Simulation summary

crystal, space group, functional, result
SrV3O8, No. 12, r²SCAN+U, mean Bader charge on strontium atoms 1.71 e; mean Bader charge on vanadium atoms 2.29 e; mean Bader charge on oxygen atoms -1.07 e
Ba6AmCl2F12, No. 174, r²SCAN, heat of formation -3.97 eV atom⁻¹
GeTeSe, No. 11, r²SCAN+rVV10, electric field gradient Vzz at Ge -5.25 ×10²¹ V/m²; Ge-site field-gradient asymmetry parameter 0.28; abs(CQ) for Ge 24.9 MHz; position of the highest-frequency peak in the germanium NQR spectrum 4.12 MHz; electric field gradient Vzz at Te -69.0 ×10²¹ V/m²; Te-site field-gradient asymmetry parameter 0.03
CaSiO3 (calcium metasilicate), No. 15, r²SCAN, r2SCAN band gap without spin-orbit coupling 5.53 eV
Ti2CoCu, No. 123, r²SCAN, magnetic moment on the titanium atom 0.52 Bohr magnetons; magnetic moment on the cobalt atom -1.56 Bohr magnetons; magnetic moment on the copper atom 0.10 Bohr magnetons
Zr3Ni4Bi2Sb2, No. 121, r²SCAN, ΔE(VB1–VB2) 0.02 eV
AgCuCo2F8, No. 65, r²SCAN+U, "normalized volume derivative of the magnetic moment, (V/M)(dM/dV) 0.11; incompressibility K 105 GPa"
WNi2Rh6, C2/m, HSE06, theoretical Eg 0.00 eV
CaYCu2Ge2, P-3m1, r²SCAN, abs(CQ) for Ge 6.86 MHz; position of the highest-frequency peak in the germanium NQR spectrum 1.14 MHz
ordered Hf1.5Zr0.5Si, No. 42, r²SCAN, elastic constant C44 90.2 GPa; elastic constant C55 125 GPa; elastic constant C66 127 GPa
Pd3AuB, No. 12, r²SCAN, heat of formation -0.19 eV atom⁻¹
Tb5Ga3, No. 140, r²SCAN, ρλ product along the least favorable axis 64.1 ×10⁻¹⁶ Ω m²; spin polarization of the current -19 %
TiCo4Pt, No. 216, r²SCAN, mean Bader charge on titanium atoms 1.49 e; mean Bader charge on cobalt atoms -0.10 e; mean Bader charge on platinum atoms -1.08 e
Eu2Fe(BO3)2, C2/m, r²SCAN+U, hole effective mass along a 5.8 m₀; b-axis hole effective mass 11 m₀
W2PdPt8, C2/m, r²SCAN, reflectance (λ = 450 nm) 64 %; reflectance (λ = 550 nm) 66 %; reflectance (λ = 633 nm) 68 %; reflectance (λ = 650 nm) 68 %
Ca5AgCl12, No. 12, r²SCAN+rVV10, mean Bader charge on silver atoms 0.87 e; mean Bader charge on calcium atoms 1.59 e; mean Bader charge on chlorine atoms -0.74 e
Ca2PtCu4Ge3, No. 115, r²SCAN, volume-specific absorption cross-section σ_abs/V of a small sphere in H₂O (400–700 nm) 27 μm²/μm³; volume-specific absorption cross-section σ_abs/V of a small sphere in H₂O (700–1350 nm) 4.8 μm²/μm³
Sr3LaPd8, R3m, r²SCAN, cell volume per atom 20.2 A^3/atom
Nb5Mo3, P4/mmm, r²SCAN, unscreened plasma energy of the conduction electrons 7.23 eV; lowest principal unscreened plasma frequency 6.29 eV; position of the lowest plasmon resonance 11.01 eV; −Re(ε)/Im(ε) at a wavelength of 633 nm 0.12; opaque-surface solar absorptance α_sol 32 %; visible light transmittance of a 10 nm film 16 %
Cr2Rh3Ir3, No. 6, r²SCAN, average volume of chromium atoms by Bader partitioning 9.1 Å³; average volume of rhodium atoms by Bader partitioning 14.1 Å³; average volume of iridium atoms by Bader partitioning 16.1 Å³
Y8Si3AsTe3, No. 166, r²SCAN+rVV10, Y 4d PDOS at EF (states/eV/Y atom) 0.42; Si 3p PDOS at EF (states/eV/Si atom) 0.10; As 4s PDOS at EF (states/eV/As atom) 0.003; As 4p PDOS at EF (states/eV/As atom) 0.012; Te 5s PDOS at EF (states/eV/Te atom) 0.002; Te 5p PDOS at EF (states/eV/Te atom) 0.059
Ba3BiSn2O9, No. 164, r²SCAN, incompressibility 143 GPa
C12H12BIN8Pb, No. 2, r²SCAN+rVV10, average volume of lead atoms by Bader partitioning 26.5 Å³; average volume of boron atoms by Bader partitioning 1.4 Å³; average volume of carbon atoms by Bader partitioning 10.2 Å³; average volume of nitrogen atoms by Bader partitioning 13.2 Å³; average volume of hydrogen atoms by Bader partitioning 6.3 Å³; average volume of iodine atoms by Bader partitioning 59.3 Å³
Pd(NH3)2(NO2)2, P-1, r²SCAN+rVV10, theoretical Eg 2.36 eV